Computed values

LDA gives N_O (site 2 of 6) in monoclinic ordered Mg0.5Zn0.5O in Pm, monoclinic (1 in every 16 substituted) (remark: doubtful: it includes the strain energy of another functional's geometry) a substitution energy E_sub of 5.6 eV. r²SCAN+SOC predicts that Ti_Hf in tetragonal Hf4Mn in I4/m, tetragonal (1 in every 20 substituted) (remark: doubtful: it includes the strain energy of another functional's geometry) has a substitution energy E_sub of 0.0 eV. r²SCAN predicts that neutral Sn_i in rhombohedral ordered Sn0.125Ge0.75Si0.125 in R3m, rhombohedral (32 atoms per supercell) has a DOS near EF (about ±0.4 eV) of 0.127 states/eV per atom. BLYP gives a (1 1 0)-oriented tetragonal NbPd surface in P4/mmm, tetragonal (slab thickness = 7.9 Å) a DOS near EF (about ±0.2 eV) of 1.164 states/eV per atom. rVV10 gives neutral Li_i in triclinic TeI4 (tellurium(IV) iodide) in P-1, triclinic (in the iodine-rich limit, using a cell of 30 atoms) an E_form of -1.8 eV. r²SCAN predicts that neutral Pb_S in monoclinic MgPbSSe in P2/m, monoclinic (32 atoms per supercell) has an average outward movement of the atoms coordinating the defect site of 0.186 Å and a maximum displacement of a host atom from its unrelaxed position of 0.432 Å. HSE06 predicts that tetragonal TlAlPo2 in I4/mcm, tetragonal has an a of 8.785 Å, a c-axis lattice parameter of 6.998 Å, a density of 7.986 g/cc, a mean nearest-neighbour distance of 2.932 Å and a shortest interatomic distance of 2.743 Å. HSE06 gives the (010) surface of Sc2SiSe in Cmcm (10.4 Å film) a DOS near EF (about ±0.2 eV) of 0.326 states/eV per atom. r²SCAN predicts that orthorhombic YWB4 in Pbam, orthorhombic (remark: doubtful: the k-points may have missed a band edge, or a crossing of bands) has a computed band gap Eg of 0.4 eV. GGA-PBEsol gives Zr_Fe (4-fold site) in cubic Fe3O4 (ferrosoferric oxide) in Fd-3m, cubic (doped with 16.7% zirconium) (remark: doubtful: the cells may be in different spin or electronic states, so their differences needn't come from the stated change) a DOS near EF (about ±0.4 eV) of 0.617 states/eV per atom, an electron spin polarization in an energy window around EF of -72.74 %, a total spin magnetic moment of the cell of 22 μB and a maximum local spin moment of 3.694 μB. GGA-PBEsol gives a (1 0 0)-oriented monoclinic V10Co surface in C2/m, monoclinic (slab thickness = 10.4 Å) an E_vac − EF of 3.7 eV. r²SCAN predicts that monoclinic BaV2O6 (barium metavanadate) in C2/m, monoclinic has a cell volume per atom of 17 Å³/atom.